GaN(10-10):NH<sub>2</sub>,H (one NH<sub>2</sub> per top Ga, one H per top N) + 2.0 HF nm⁻², 0.99 nm² cell / r2SCAN+rVV10 (remark: from a provisional projection) / ⟨ICOHP⟩ of intact Ga–N back bonds, before modification, surface Ga sites taking up 1 added F: -5.46 eV / ⟨ICOHP⟩ of intact Ga–N backbonds, after modification, surface Ga with 1 added F: -5.79 eV
α-AlF<sub>3</sub>(01-12) with a single AlF<sub>3</sub> ad-unit, ligand transfer F* + GeCl4 → Cl* + GeFCl3, which hands Cl to the added Al atom (originally bonded to 5 F), 1.92 nm² cell / r2SCAN+rVV10 / chlorine-aluminum distance in the transition-state geometry, for the bond that forms: 2.16 Å / germanium-fluorine distance in the transition-state geometry, for the bond that forms: 1.86 Å / germanium-chlorine distance in the transition-state geometry, for the bond that breaks: 3.04 Å / fluorine-aluminum distance in the transition-state geometry, for the bond that breaks: 1.88 Å / lower bound on the imaginary frequency of the transition state: 45 cm-1
dissociation of adsorbed Al(CH<sub>3</sub>)<sub>2</sub>Cl into adsorbed Al(CH<sub>3</sub>)Cl and CH<sub>3</sub> on the (101) surface of θ-CuAl<sub>2</sub>, Al/Cu-terminated / harmonic transition-state theory on optB88-vdW//rev-vdW-DF2 (remark: the same calculation in rev-vdW-DF2 missed its lab check on barriers) / log10 of the forward rate constant in s⁻¹ at 200 °C: 7.7 / log10 of the forward rate constant in s⁻¹ at 300 °C: 8.5 / log10 of the forward rate constant in s⁻¹ at 400 °C: 9.1 / log10 of the reverse rate constant in s⁻¹ at 300 °C, per site at unit coverages: 8.9 / log10 γ at 300 °C, γ = reaction probability per gas-surface collision: 0.0
otherwise clean Si<sub>0.5</sub>Ge<sub>0.5</sub>(001)-2×1 with its in-plane lattice constant fixed to that of Si (strain −2.0%), reaction SiH2* → SiH* + H* (decomposition of an adsorbed fragment; the group's H moves to a surface Si atom that is two bonds from its site) bridging the two atoms of one dimer (Si and Si), 2.36 nm² cell / r2SCAN+rVV10 (remark: one random arrangement of the alloy; the path was followed in a higher electronic state) / ZPE contribution to the reaction energy ΔE: -0.02 eV